{"formula": "Cr2ReMoO12", "sg": "Pm", "xc": "r2SCAN+rVV10", "remark": "doubtful: it includes the strain energy of another functional's geometry", "alloy formation enthalpy from the P21/m parent compounds CrMoO6 and CrReO6 [meV atom⁻¹]": 1.889}